Calculated properties

| formula | space group | system | theory | remark | surface energy [J/m²] |
|---|---|---|---|---|---|
| α-Rb2Te | Pnma | (010) surface, 11.0 Å film | r2SCAN | - | 0.23 |
| InGaS2Se | Cm | (010) surface, 5.7 Å film | LDA | doubtful: it includes the strain energy of another functional's geometry | 0.55 |
| C2 Ga1 Ta4 Zn1 | P$\bar{6}$m2 | (11$\bar{2}$0) surface, 7.7 Å film | r2SCAN | - | 2.74 |
| Ca2 La1 Rh1 | Cmcm | (110) surface, 7.5 Å film | PBEsol | - | 0.87 |
| ZrCu2In | Fm-3m | (110) surface, 6.7 Å film | PBEsol | - | 1.66 |
| Ag4 Al1 Cu3 | R3m | (11$\bar{2}$0) surface, 5.6 Å film | EAM (force field) | - | 1.24 |
| C2 Hf2 N3 Nb3 | C2/m | (100) surface, 13.8 Å film | PET-OMAD-S (machine-learned potential) | - | 3.81 |
| Au2 In2 Ni3 | R$\bar{3}$m | (0001) surface, 13.3 Å film | WC | doubtful: it includes the strain energy of another functional's geometry | 1.44 |
| Li3BrI2 | Imm2 | (010) surface, 13.1 Å film | PET-MAD-S 1.6 (machine-learned potential) | - | 0.17 |
| Ba1 Sc1 Si1 | P4/nmm | (100) surface, 4.8 Å film | PET-OMat-S (machine-learned potential) | - | 0.55 |
| Br2 I1 K1 | R$\bar{3}$m | (10$\bar{1}$0) surface, 9.1 Å film | PBEsol | - | 0.10 |
| Hg2 Se1 Te1 | I$\bar{4}$2d | (110) surface, 4.5 Å film | LDA | doubtful: it includes the strain energy of another functional's geometry | 0.23 |
| CaZnP | C2/m | (110) surface, 14.9 Å film | HSE06 | doubtful: it includes the strain energy of another functional's geometry | 1.13 |
| FeIr2Pd | R-3m | (11-20) surface, 8.1 Å film | SevenNet-l3i5 (machine-learned potential) | - | 1.68 |
| B2 Ba2 Ca1 S6 | C2/m | (100) surface, 5.0 Å film | HSE06 | - | 0.47 |
| Cr1 V5 | Cmmm | (100) surface, 10.4 Å film | HSE06 | doubtful: it includes the strain energy of another functional's geometry | 2.90 |
| Fe1 La1 Si2 | Cmcm | (100) surface, 8.2 Å film | r2SCAN | - | 1.30 |
| Cu1 Sb1 Se1 | Pnma | (010) surface, 6.1 Å film | PBEsol | - | 0.34 |
| MoRu3Al2 | P4/mmm | (110) surface, 8.4 Å film | vdW-DF3-opt2 | doubtful: it includes the strain energy of another functional's geometry | 2.67 |
| K1 Li2 Sb1 Se4 | I$\bar{4}$2m | (100) surface, 3.5 Å film | PET-OMAD-S (machine-learned potential) | - | 0.27 |
| Ag1 Al2 Au2 Ca1 | P$\bar{3}$m1 | (10$\bar{1}$0) surface, 7.7 Å film | SevenNet-0 (machine-learned potential) | - | 1.03 |
| N4 Nb3 Zr1 | P$\bar{6}$m2 | (11$\bar{2}$0) surface, 4.5 Å film | r²SCAN+D3(BJ)-ATM+SOC | doubtful: it includes the strain energy of another functional's geometry | 2.87 |
| Ge3 O4 | Pbam | (010) surface, 12.5 Å film | r2SCAN | - | 0.43 |
| Ni3 Pt2 | I4/mmm | (101) surface, 5.3 Å film | r2SCAN | - | 2.11 |